| Formula | Symmetry | System | Theory | Result |
|---|---|---|---|---|
| ZrCuGe | P4/nmm | Ag substituting for Cu, 1 in 8 | DFT (r2SCAN) | unit cell dimension a 3.824 Å; cell parameter along the c axis 6.793 Å; ⟨dNN⟩ (dopant site, 12-fold coordination) 2.790 Å; atomic volume change ΔΩ/Ω0 1.699 % |
| KZn₄P₃(112̄0) surface | R3̄m | 4.0 Å thick | DFT (LDA) | electron affinity χ 2.75 eV |
| Co₃Ni₂Ag₃ | Cmmm | - | DFT (PBEsol) | density 10.05 g/cc; average nearest-neighbor distance ⟨dNN⟩ 2.566 Å; unit cell dimension a 7.345 Å; b-axis length 7.423 Å; cell parameter along the c axis 3.746 Å; mean nearest-neighbour (NN) distance of nickel for a coordination number of 12 2.624 Å |
| Ta3WRu2 | Imma | (001) surface, 13.4 Å film | DFT (PBEsol) | electron work function 4.83 eV |